Simulation summary

PET-MAD-S 1.6 (machine-learned potential) gives Sc3Zn2Ga (P-3m1) a formation energy from the elements of -0.52 eV/atom.
rMS-RPBEl predicts that BaSrCd₃Hg (R3m) (remark: doubtful: it includes the strain energy of another functional's geometry) has a formation energy from the elements of -0.34 eV/atom.
DFT (PBEsol) gives Ca₂Al₂SiGeO₈F₂ (C2) a formation energy from the elements of -3.00 eV/atom.
hybrid DFT (HSE06) predicts that Hf₃Cr₃AsP₂ (P6̄2m) has a formation energy from the elements of -0.55 eV/atom.
TM gives AuAg₂In (I4/mmm) (remark: doubtful: it includes the strain energy of another functional's geometry) a formation energy from the elements of -0.13 eV/atom.
DFT (r2SCAN) predicts that Sr₂NiPdIn₂ (Pmn2₁) has a formation energy from the elements of -0.49 eV/atom.
r2SCAN+D3(BJ) gives a sheet of In2TeS (R3m) (1 layer) a formation energy from the elements of -0.50 eV/atom.
DFT (LDA) predicts that ZrNb₂Ti₃Ge₂Si (Amm2) (remark: doubtful: it includes the strain energy of another functional's geometry) has a formation energy from the elements of -0.73 eV/atom.
DFT (PBEsol) predicts that La₂TaNbO₈ (Cm) has a formation energy from the elements of -3.28 eV/atom.
DFT (LDA) predicts that a two-dimensional crystal of lead(II) oxide (PbO) (P6₃mc) (1-layer-thick film) (remark: doubtful: it includes the strain energy of another functional's geometry) has a formation energy from the elements of -1.20 eV/atom.
hybrid DFT (HSE06) predicts that MgCd₅Y₃Ag₃ (Imm2) has a formation energy from the elements of -0.31 eV/atom.
hybrid DFT (HSE06) predicts that SrHN (Pnma) (remark: doubtful: it includes the strain energy of another functional's geometry) has a formation energy from the elements of -0.71 eV/atom.
DFT (PBEsol) gives RbKZrCl₆ (I4̄) a formation energy from the elements of -2.02 eV/atom.
hybrid DFT (HSE06) predicts that Rh6Ni5 (P-1) (remark: doubtful: it includes the strain energy of another functional's geometry) has a formation energy from the elements of -0.07 eV/atom.
DFT (PBEsol) predicts that La2SnO5 (Pbam) has a formation energy from the elements of -2.83 eV/atom.
PET-MAD-S 1.6 (machine-learned potential) predicts that Hf4NbMoC2N4 (P1) has a formation energy from the elements of -1.33 eV/atom.
PET-OMat-S (machine-learned potential) gives LaScP (I4/mmm) a formation energy from the elements of -1.05 eV/atom.
optPBE-vdW predicts that YCu₂O₄ (I4₁/a) (remark: doubtful: it includes the strain energy of another functional's geometry) has a formation energy from the elements of -1.89 eV/atom.
hybrid DFT (HSE06) gives CrZn₄ (I4/m) (remark: doubtful: it includes the strain energy of another functional's geometry) a formation energy from the elements of 0.01 eV/atom.
DFT (PBEsol) predicts that Hf₂Zr₂CoRuSi₄ (Cm) has a formation energy from the elements of -0.94 eV/atom.
MS-PBEl gives Mg₅In₄Al (P4/mmm) (remark: doubtful: it includes the strain energy of another functional's geometry) a formation energy from the elements of -0.11 eV/atom.
hybrid DFT (HSE06) gives Fe₆AlGaSi₄ (P6/mmm) (remark: doubtful: it includes the strain energy of another functional's geometry) a formation energy from the elements of -0.04 eV/atom.
HSE06+D3(BJ) gives a two-dimensional crystal of zirconium tritelluride (ZrTe₃) (P2₁/m) (1-layer-thick film) (remark: doubtful: it includes the strain energy of another functional's geometry) a formation energy from the elements of -0.71 eV/atom.
MACE-MPA-0+D3(BJ) (machine-learned potential) gives KRb₃Cu₂Au₂Cl₄Br₈ (P4̄m2) a formation energy from the elements of -1.16 eV/atom.
hybrid DFT (HSE06) predicts that W6SeS3 (Amm2) (remark: doubtful: it includes the strain energy of another functional's geometry) has a formation energy from the elements of 0.08 eV/atom.
DFT (PBEsol) gives Hf₂WAl₂Ga (C2/m) a formation energy from the elements of -0.36 eV/atom.
DFT (r2SCAN) gives Sc₃Ru₂Ir (P3̄m1) a formation energy from the elements of -0.80 eV/atom.
DFT (r2SCAN) predicts that ScPdAuAg (I-4m2) has a formation energy from the elements of -0.63 eV/atom.
hybrid DFT (HSE06) predicts that HfFeB₄ (Cmmm) (remark: doubtful: it includes the strain energy of another functional's geometry) has a formation energy from the elements of -0.50 eV/atom.
hybrid DFT (HSE06) predicts that PtPdZn₄ (C2/m) (remark: doubtful: it includes the strain energy of another functional's geometry) has a formation energy from the elements of -0.52 eV/atom.
r2SCAN+D3(BJ) predicts that Ir2O2F3 (C2/c) has a formation energy from the elements of -1.28 eV/atom.
r2SCAN+rVV10 gives Ag₂SiSe₃ (P2₁/c) (remark: doubtful: it includes the strain energy of another functional's geometry) a formation energy from the elements of -0.30 eV/atom.